{"compound": "BaCdO2", "space_group": "Pnma, No. 62", "system": "(011)-oriented surface", "method": "r2SCAN", "γ_surf [J/m2]": 0.9}
{"compound": "Bi2GeO5", "space_group": "Cmc21, No. 36", "system": "(110)-oriented surface", "method": "PBEsol", "γ_surf [J/m2]": 0.8}
{"compound": "Pb4Sn2TaSbO13", "space_group": "C2, No. 5", "system": "(111)-oriented surface", "method": "r2SCAN", "remark": "may be polar", "γ_surf [J/m2]": 1.0}
{"compound": "Cs2Sn2O3", "space_group": "R-3m, No. 166", "system": "(0001)-oriented surface", "method": "r2SCAN", "γ_surf [J/m2]": 0.2}
{"compound": "AcI2", "space_group": "I4/mmm, No. 139", "system": "(001)-oriented surface", "method": "r2SCAN+rVV10", "γ_surf [J/m2]": 0.1}
{"compound": "C2H2B3N3", "space_group": "R3m, No. 160", "system": "(11-20)-oriented surface", "method": "r2SCAN+rVV10", "γ_surf [J/m2]": 3.7}
{"compound": "Rb2TiIr2WO12", "space_group": "Cm, No. 8", "system": "(112)-oriented surface", "method": "r2SCAN", "remark": "perhaps lowered by a distortion", "γ_surf [J/m2]": 0.7}
{"compound": "TiV2O3", "space_group": "P-3m1, No. 164", "system": "(01-13)-oriented surface", "method": "r2SCAN", "γ_surf [J/m2]": 1.3}
{"compound": "WRe", "space_group": "P4/nmm, No. 129", "system": "(110)-oriented surface", "method": "PBEsol", "γ_surf [J/m2]": 3.3}
{"compound": "calcium titanium trioxide", "space_group": "R-3c, No. 167", "system": "(11-20)-oriented surface", "method": "r2SCAN", "γ_surf [J/m2]": 1.2}
{"compound": "Rb2TlP7", "space_group": "P1, No. 1", "system": "(110)-oriented surface", "method": "r2SCAN+rVV10", "remark": "may be polar", "γ_surf [J/m2]": 0.2}
{"compound": "HgCdAs2P2", "space_group": "P41", "system": "(001) surface", "method": "r2SCAN", "γ_surf [J/m2]": 0.4}